Computed values

[PET-MAD-S 1.6 (machine-learned potential)] GaAlPSb (space group P3m1): lowest optical phonon at the zone centre (negative if imaginary) = 61.71 cm⁻¹
[PET-MAD-S 1.6 (machine-learned potential)] WTa₂Al₈ (space group C2/m): lowest optical phonon at the zone centre (negative if imaginary) = 101.5 cm⁻¹
[GFN1-xTB (tight binding)] C7Si5 (space group Pm): lowest optical phonon at the zone centre (negative if imaginary) = 148.4 cm⁻¹
[PET-MAD-S 1.6 (machine-learned potential)] Ga₄SbBi₃ (space group R3m): lowest optical phonon at the zone centre (negative if imaginary) = 29.52 cm⁻¹
[PBEsol+D3] COTe (space group R3m): lowest optical phonon at the zone centre (negative if imaginary) = 85.08 cm⁻¹
[PET-OMat-S (machine-learned potential)] Ag₂HgPbS₂Te₂ (space group Aem2): lowest optical phonon at the zone centre (negative if imaginary) = 17.00 cm⁻¹
[MACE-MPA-0 (machine-learned potential)] InAlB₂As₄ (space group I-42m): lowest optical phonon at the zone centre (negative if imaginary) = 82.61 cm⁻¹
[r²SCAN] Cd₃Zn₈ (space group C2/m) (remark: doubtful: it relaxed to a cell whose proportions differ from the given one's by over 8%): lowest optical phonon at the zone centre (negative if imaginary) = 28.88 cm⁻¹
[PBEsol] CsBe₄Sb₃ (space group P4/mmm): lowest optical phonon at the zone centre (negative if imaginary) = -86.98 cm⁻¹
[Stillinger-Weber (force field)] ordered Hg₀.₆Zn₀.₄Se (space group R3m): lowest optical phonon at the zone centre (negative if imaginary) = 27.44 cm⁻¹
[PET-OMat-S (machine-learned potential)] Co₂Al₂Pb (space group P-3m1): lowest optical phonon at the zone centre (negative if imaginary) = 106.7 cm⁻¹
[PBEsol] Mo₃Pt₂NiSi₃ (space group P3m1): lowest optical phonon at the zone centre (negative if imaginary) = 47.21 cm⁻¹
[MACE-MPA-0 (machine-learned potential)] Fe₂Pd₅ (space group C2/c): lowest optical phonon at the zone centre (negative if imaginary) = 75.63 cm⁻¹
[PET-OMat-S (machine-learned potential)] AlB2-type VB2 (space group P6/mmm), -2.4% biaxial strain in the (0001) plane, other dimensions held: lowest optical phonon at the zone centre (negative if imaginary) = 488.1 cm⁻¹
[PET-OMAD-S (machine-learned potential)] Sc8Au6ZnIn (space group C2/m): lowest optical phonon at the zone centre (negative if imaginary) = 28.43 cm⁻¹
[PBEsol] HfTiCo₂Ge₄ (space group P4mm): lowest optical phonon at the zone centre (negative if imaginary) = 93.57 cm⁻¹
[PET-MAD-S 1.6 (machine-learned potential)] Mg2SnCdTe4 (space group C2/m): lowest optical phonon at the zone centre (negative if imaginary) = 46.22 cm⁻¹
[r²SCAN] Au2CdSiS4 (space group I-42m): lowest optical phonon at the zone centre (negative if imaginary) = -48.44 cm⁻¹
[GFN1-xTB (tight binding)] RhPd₈ (space group I4/mmm): lowest optical phonon at the zone centre (negative if imaginary) = 93.74 cm⁻¹
[LDA] Rb₂AgCoCl₆ (space group P-3m1): lowest optical phonon at the zone centre (negative if imaginary) = 58.02 cm⁻¹
[r2SCAN+D3(BJ)] C₈H₁₈N₂O₄ (space group C2/m), at 6 GPa: lowest optical phonon at the zone centre (negative if imaginary) = -98.50 cm⁻¹
[PBEsol] β-brass (CuZn), -1.5% biaxial strain in the (111) plane: lowest optical phonon at the zone centre (negative if imaginary) = 203.8 cm⁻¹
[PET-OMat-S (machine-learned potential)] PtCu₆In (space group P-6m2): lowest optical phonon at the zone centre (negative if imaginary) = 45.17 cm⁻¹
[MACE-MPA-0 (machine-learned potential)] Pb₂Hg₂SeTe₃ (space group Cm): lowest optical phonon at the zone centre (negative if imaginary) = 13.30 cm⁻¹